{"formula": "Ag1 Ba2 Cu1 F12", "sg": "C2/m", "xc": "DFT (PBEsol)", "volume [Å³ per atom]": 14.2}